DFT results

Pt3Cd2 (space group R32) | DFT (r2SCAN) | formation energy 0.02 eV per atom